formula & symmetry & case & theory & remark & result \\
\hline
amorphous In-Ga-Zn oxide (In:Ga:Zn = 1:4:1) & - & O atom (bonded to 2 Ga and 1 Zn; 3.93 Å from the defect) at interstitial H (charge +1; as a hydroxyl; nearest metals Ga at 2.3 Å, Ga at 2.6 Å, In at 2.7 Å, Zn at 3.0 Å and Ga at 3.2 Å) & LAK on r2SCAN geometries & such values missed their lab check; a learned potential made the glass & quadrupole coupling C_Q of ¹⁷O 4.70 MHz \\
zircon-type HfSiO4 & - & N substituting for O adjacent to Y substituting for Hf, charge 0, Cs symmetry, local vibrational mode: the only one, mainly a stretch of Si-N, in a phonon gap & r2SCAN & its lab check passed, but had no case like this & isotope shift of the harmonic wavenumber (¹⁵N in place of ¹⁴N at the defect's N) -21.3 cm-1; isotope shift of the harmonic wavenumber (³⁰Si in place of ²⁸Si at a Si 1.75 Å from the defect's N) -5.7 cm-1 \\
SiHCl3* → SiHCl2* + Cl* on Si-terminated tetragonal WSi2(112) with 8.0 Cl/nm² preadsorbed & - & simulation cell of 1.24 nm² in the surface plane & rev-vdW-DF2 & the layer has a lower arrangement that the search missed; the surface itself rearranges; counts from the reactant's rearranged layer; the top may be too high, as its layer is in a higher form than the reactant's; may include a further rebuilding of the surface & Cl-Si distance in the transition state (breaking bond) 2.28 Å; magnitude of the transition state's imaginary frequency (rigid slab) 160 cm-1; net Bader charge on the adsorbate in the transition state -0.17 e; zero-point correction to the forward barrier -0.03 eV \\
Si(110) with a single fluorine atom chemisorbed on each first-layer silicon atom & - & etch step (*Si)SiF3 + H2O(g) → *SiH + SiF3(OH)(g) (H2O breaking the last Si-Si back bond; once the site has reacted with 2 F2), periodic slab with a lateral area of 1.25 nm² & rev-vdW-DF2//r2SCAN+rVV10 & r2SCAN+rVV10 missed its lab check on barriers & activation barrier (from the adsorbed state) 0.86 eV; transition-state energy (relative to the separated reactants) 0.65 eV \\
the reaction Cu(Cp)* + H* → Cu* + CpH* on Al/Cu-terminated θ-CuAl2(101) & - & - & r2SCAN+rVV10//rev-vdW-DF2 & this method puts whole depositions too far uphill & reaction energy (each species adsorbed separately) 0.62 eV \\
GaAs & - & Ag substituting for Ga, net charge -2 e & r2SCAN + T-matrix & not checked against measurements; the defect's scattering is probably a little low; a charged defect's resonance can depend on the cell's size & lowest resonant phonon-scattering frequency (sharp or broad, from the scattering phase shifts) 1.6 THz \\
gas-phase dissociative electron attachment e⁻ + La(NMe2)2(OH) → La(NMe2)(OH)⁻ + NMe2 & - & - & r2SCAN-D4//ωB97X-D3(BJ) & not checked against measurements & thermochemical threshold energy at 0 K 2.65 eV \\
gaseous Zr(vinyl)(OMe)3 & - & name: trimethoxo(vinyl)zirconium & binary-encounter-Bethe (BEB) theory on G0W0 levels//ωB97X-D3(BJ) & not checked against measurements & electron-impact ionization rate coefficient (Maxwellian electrons, kT = 2 eV) 7.1e-16 m³/s; electron-impact ionization rate coefficient (Maxwellian electrons, kT = 3 eV) 5.5e-15 m³/s; electron-impact ionization rate coefficient (Maxwellian electrons, kT = 5 eV) 3.4e-14 m³/s; electron-impact ionization rate coefficient (Maxwellian electrons, kT = 10 eV) 1.7e-13 m³/s \\
Ru(0001)-(2×2) with 0.25 ML of O in hcp sites & - & reacted TiBr4 (split into Br3Ti (on O and Ru) and Br (on Ru)), adsorbed at a surface density of 0.99 × 10¹⁴ per cm² & r2SCAN on r2SCAN+rVV10 geometries & other products may be lower & work function with the adsorbate 5.49 eV \\
β-Si3N4(10-10) (NH2: 4.5 nm⁻², NH: 4.5 nm⁻²) & - & band of the symmetric N-H stretch of NH2 bonded to Si (one mode per cell) at the reacting site after the step N-H* + Hf(NMe2)4 → N-Hf(NMe2)3* + HNMe2, lateral cell size 1.3 nm² & PBEsol & the product may have lower forms & mean length of the stretching bonds 1.021 Å \\
B_Si–H complex near the Si(001)/Si3N4 interface & - & 0.7 Å from interface 1 on the Si side & HSE06 & one site in one model; includes a wider rearrangement of the stack; not checked against measurements & passivation reaction energy (negative if exothermic) exchanging atoms with H2 molecules (Fermi level at mid-gap of Si) -0.57 eV \\
CH2CH2OH adsorbed on the Mo(110) surface precovered with 8.9 × 10^14 Cl atoms/cm² & - & simulation cell of 1.12 nm² in the surface plane & rev-vdW-DF2 & the layer rearranges into a higher form than its reference, and a lower one may exist & net Bader charge on the adsorbate -0.37 e; work function change on adsorption -0.08 eV; highest harmonic wavenumber of the adsorbate 3106 cm-1 \\
a 5-atom Nb cluster on bare rutile TiO2(110) & - & lowest flat-lying form & r2SCAN+rVV10 & depends on the slab's thickness & shortest Nb-Nb distance within the cluster 2.54 Å; shortest distance to a surface O atom 2.04 Å; net Bader charge on the cluster 3.96 e; net Hirshfeld spin moment on the cluster 3.0 μB; adhesion energy against the free cluster frozen in this shape (positive if bound) 16.01 eV \\
Ga3AlP4 & P-43m, No. 215 & Sb substituting for Ga, ordered phase of the alloy & DD-RSH-CAM & - & transition level above valence band (+2/+1) 1.23 eV; transition level below conduction band (+2/+1) 1.15 eV; transition level above valence band (+1/0) 1.57 eV; transition level below conduction band (+1/0) 0.80 eV \\
BAs:S (F-43m, N_S = 5.7×10²⁰ cm⁻³, 1.56% of As sites) & - & periodic dopants in the neutral charge state, lattice vectors of the r2SCAN-relaxed undoped host, spin-orbit effects omitted & HSE06 on r2SCAN geometries & this method missed its lab check & Fermi level above the valence band edge 1.971 eV; optical effective mass of the electrons 0.338 m_e; unscreened plasma energy 1.52 eV \\
gaseous VPhCl3 & - & name: trichloro(phenyl)vanadium & ωB97M-V without VV10//ωB97X-D3(BJ) & not checked against measurements & mean static electronic polarizability 23.3 Å³ \\
bare W(110) & - & band of the Ru-C stretch of C bonded to O, Ru and two W (mixed with the symmetric W-C stretch of C bonded to O, Ru and two W; the higher in wavenumber of 2 such; one mode per cell) at the reacting site after the step Ru(dmbd)(CO)3 → Ru(dmbd)(CO)2* + CO* (dmbd = 2,3-dimethylbutadiene), 1.1 nm² cell & rev-vdW-DF2 & the product may have lower forms & mean length of the stretching bonds 1.955 Å \\
HfZrO4 & Pc, No. 7 & C substituting for O adjacent to W substituting for Hf, polar orthorhombic phase, Hf and Zr in alternate (001) planes, charge -1, at a 3-fold site of O, C1 symmetry, atom: the defect's C, with 1 W, 2 Zr and 1 O as neighbours & r2SCAN & - & single-atom (Einstein) wavenumber (stiffest axis, with all other atoms held) 998 cm-1; single-atom (Einstein) wavenumber (middle axis, with all other atoms held) 677 cm-1; single-atom (Einstein) wavenumber (softest axis, with all other atoms held) 356 cm-1 \\
wurtzite ZnO with aluminum substituted on 4.17% of cation sites and a compensating cation-vacancy concentration of 2.08% of cation sites & - & fully relaxed Zn45Al2O48 supercell, one special quasi-random structure & r2SCAN+rVV10 & not checked against measurements & electromechanical coupling kt² 9.6 % \\
gaseous CoCp(chd)⁺ & - & doublet, cation of: (1,3-cyclohexadiene)(cyclopentadienyl)cobalt & ωB97X-D3(BJ) & - & shortest Co-C distance (center to ligand) 2.034 Å; longest Co-C distance (center to ligand) 2.126 Å; Cp-Co-chd angle 164 degrees \\
decomposition CH2CCH* → CH2C* + CH* on MoSi2(110) (tetragonal, Mo/Si-terminated) & - & - & optB88-vdW//rev-vdW-DF2 & the same calculation in rev-vdW-DF2 missed its lab check & activation barrier from the adsorbed reactant 1.37 eV \\
bixbyite In2O3 & Ia-3, No. 206 & Sc substituting for In, C2 site of the In sublattice, net charge +2, 1x10^20 defects per cm^3, ignoring scattering by free electrons and holes & r2SCAN + T-matrix and Boltzmann transport & this method missed its lab check on dopants that give free carriers; the defect's scattering is probably a little low & reduction of the lattice thermal conductivity at 300 K 13 %; added thermal resistivity at 300 K 11 m K/kW \\
amorphous In-Ga oxide (In:Ga = 1:5) & - & Ga atom (bonded to 5 O; 2.34 Å from the defect) at interstitial H (charge +1; as a hydroxyl; nearest metals Ga at 2.3 Å, Ga at 2.5 Å, Ga at 2.7 Å, In at 2.9 Å and In at 3.1 Å) & HSE06 on r2SCAN geometries & such values missed their lab check; a learned potential made the glass & quadrupole coupling C_Q of ⁷¹Ga -12.0 MHz \\
a-InGaZnO (In:Ga:Zn = 3:1:2) & - & O atom (bonded to 2 In and 2 Zn; 3.26 Å from the defect) at an O vacancy (charge 0; the missing O was bonded to 3 In and 1 Ga; nearest metals In at 1.9 Å, In at 2.1 Å, In at 2.3 Å, Ga at 2.9 Å and Zn at 3.3 Å) & HSE06 on r2SCAN geometries & such values missed their lab check; a learned potential made the glass & quadrupole coupling C_Q of ¹⁷O 1.78 MHz \\
excess Ta atom in non-crystalline Si3N4 & - & net charge +1, mean of per-cell minimum-energy sites & r2SCAN & a learned potential made the glass; the guest binds to a flaw of the glass in some cells & Bader charge of Ta 1.98 e; net spin moment 0.0 μB \\
Ru2Al3 & I4/mmm & dissolved Sb, rich limits set by the pure elements or spontaneous vacancies, ignoring other compounds & r2SCAN & this method missed its lab check; this route is in doubt & equilibrium activation energy of diffusion by Ru vacancies, from its most stable site (Ru-rich) 8.99 eV; equilibrium activation energy of diffusion by Al vacancies, from its most stable site (Ru-rich) 3.05 eV; equilibrium activation energy of diffusion by Ru vacancies, from its most stable site (Al-rich) 3.89 eV; equilibrium activation energy of diffusion by Al vacancies, from its most stable site (Al-rich) 4.33 eV \\
gas-phase reaction ScH2Cl + H2 → ScH3 + HCl & - & - & PBE0-D3(BJ)//ωB97X-D3(BJ) & the same calculation in ωB97M-V missed its lab check on transition metals' reaction enthalpies & reaction enthalpy at 298 K 219.3 kJ/mol \\
Ca/Hf co-doped BaTiO3 perovskite (6 Ca replacing Ba and 6 Hf replacing Ti per 8 f.u.) & - & single quasi-random supercell, zero stress & HSE06 on r2SCAN+rVV10 geometries & not checked against measurements; the perovskite cell's tilts and polarity may come from its cation order & energy relative to 0.25 perovskite BaTiO3 + 0.75 perovskite CaHfO3 128.0 meV per formula unit \\
Ta2N & P-31m & Mg migration by the vacancy mechanism, on Ta's site, paired with a vacancy of Ta & r2SCAN & not checked against measurements; activation energies built on it missed their lab check & migration barrier (within the (001) plane) 3.81 eV; upper bound on the migration barrier (in all three dimensions) 4.34 eV; top of the highest hop in which the guest moves (above the lowest guest-vacancy pair) 1.76 eV \\
α-quartz SiO2 & P3221 & N on O's site next to interstitial H, net spin 1 μB at charge -1 and 0 μB at charge -2, in a metastable form at charge -2 & DD-r2SCAN & one charge is never the lowest (negative U); the pair isn't bound at some charges; one vibration describes it poorly; from an extrapolated curve; such barriers missed their lab check, and real ones can be far lower & Marcus capture barrier (electron capture at charge -1) 0.05 eV; Marcus capture barrier (hole capture at charge -2) 1.66 eV \\
HfO2 & Pca21 & Y on Hf's site next to Y on Hf's site, charge -1, spin 1/2, about C1 symmetry, nucleus: O with 3 Hf at 2.05 to 2.28 Å, 2.37 Å from the atom with the most spin & PBEsol on HSE06 geometries & this charge is never the stable one; the electron may be partly the host's own & isotropic ¹⁷O hyperfine coupling a -21.6 MHz; axial ¹⁷O hyperfine coupling b (A∥ = a + 2b) -40.9 MHz; quadrupole coupling eQVzz/h of ¹⁷O -3.79 MHz; net spin on the atom (in its Voronoi cell) 0.264 electrons \\
transition state for formation of MoO(SiCl3)F3 and SiCl3F from MoOF4 and Si2Cl6 by homogeneous vapor-phase silylation & - & singlet-state reaction & ωB97X-D3(BJ) & - & Si-F distance (forming bond) 1.69 Å; Si-F Mayer bond order (forming bond) 0.76 \\